When an isolated pair of neutral Y and Te atoms (lowest electronic state found, head-on collision, by centre-of-mass energy) is calculated with scalar-relativistic LDA (remark: not checked against measurements), the closest-approach distance at 1000 eV is 0.700 Å and the closest-approach distance at 3000 eV is 0.4947 Å.

We ran HSE06-D3(BJ)//r2SCAN+rVV10 on the reaction H* + H* → H2(g) (recombinative desorption) at the two atoms of one dimer (Si-H and Si-H) on hydrogen-passivated silicon (001) 2×1 surface at −3.0% strain parallel to the surface (2.22 nm² supercell) (remark: r2SCAN+rVV10 missed its lab check on barriers) and found that its activation energy Ea is 2.65 eV and its reverse activation barrier measured from the adsorbed final state is 0.55 eV.

We ran scalar-relativistic r2SCAN on an isolated system of one neutral hydrogen atom and one neutral helium atom (zero of energy at infinitely separated atoms, lowest electronic state obtained) (remark: not checked against measurements) and found that its interatomic potential at 0.6 Å is 6.125 eV, its interatomic potential at 0.7 Å is 4.418 eV, its interatomic potential at 0.8 Å is 3.271 eV, its interatomic potential at 0.9 Å is 2.441 eV, its interatomic potential at 1 Å is 1.824 eV and its interatomic potential at 1.1 Å is 1.362 eV.

We ran r2SCAN meta-GGA on a Zn atom (bonded to 5 O; 3.36 Å from the defect) at interstitial H (charge -1; as a hydroxyl; nearest metals Zn at 2.5 Å, In at 2.7 Å, In at 2.7 Å, Zn at 3.1 Å and In at 3.3 Å) in a-InGaZnO4 (low density, 5.24 g/cc) (remark: such values missed their lab check; a learned potential made the glass; it may ionize in a larger cell; metals trap two of the electrons, and in HSE06 such forms are almost never as stable as charge +1; includes a lasting rearrangement of the glass) and found that its ⁶⁷Zn quadrupole coupling constant (C_Q) is -15.3 MHz and its η (EFG) is 0.29.

When the electron-induced fragmentation of gas-phase PtI into I⁺, a neutral platinum atom and 2 outgoing electrons is calculated with r2SCAN-D4//ωB97X-D3(BJ) (remark: not checked against measurements; includes a large, rough spin-orbit shift; a ground state's spin is unsure), the thermochemical reaction threshold ΔE(0 K) is 12.99 eV.

When β-Ga2O3 (C2/m) with Sn on 2.5% of the Ga sites (9.5×10²⁰ cm⁻³) (periodic array of neutral dopants, site beside 6 O, at the undoped r2SCAN lattice, no spin-orbit coupling) is calculated with r2SCAN meta-GGA (remark: the same calculation in HSE06 missed its lab check), the calculated Δ(EC − EV) of the pristine host with the same density n of jellium-compensated electrons is -0.012 eV, the increase in the optical gap ΔEg,opt (undoped host, equal electron density in jellium) is 1.039 eV, the optical effective mass for the same electron doping modelled by a uniform neutralising background instead of dopants is 0.425 m_e and the intraband plasma frequency of the pure host at equal electron doping with a homogeneous neutralizing background is 1.76 eV.

When the reaction O-H* + SnCl4 → O-SnCl3* + HCl on amorphous SiO2 after drying, with exposed, strained Si and a free OH coverage of 1.4 per nm² (A = 1.45 nm², P = 10 Pa) is calculated with transition-state theory on r2SCAN+rVV10 (remark: this method missed its lab check on sticking probabilities; one patch of a glass that a learned potential made; the slab has a lower form; with estimated vibrations), the base-10 logarithm of the per-site net rate in s⁻¹ at 150 °C, assuming no competing reactions is -2.3, the base-10 logarithm of the per-site net rate in s⁻¹ at 250 °C, assuming no competing reactions is -1.9, the base-10 logarithm of the per-site net rate in s⁻¹ at 350 °C, assuming no competing reactions is -1.5 and the base-10 logarithm of the per-site net rate in s⁻¹ at 450 °C, assuming no competing reactions is -1.2.

We ran r2SCAN+rVV10 on the etch step (*Ge)(*Si)GeCl2 + Cl2(g) → (*Si)GeCl3 + *GeCl (Cl2 breaking the Ge-Ge back bond; once the site has reacted with 1 Cl2) on Si0.5Ge0.5(100)-(2×1):Cl (one Cl per dimer atom) (at the Ge that starts bonded to Cl at 2.18, Cl at 2.27, Si at 2.44 and Ge at 2.52 Å, whose 2.52 Å bond breaks, 1.22 nm² cell) (remark: includes the strain of a crowded layer; one random arrangement of the alloy; so low a frequency is only rough) and found that its TS imag. freq. (lower limit) is 34 cm⁻¹.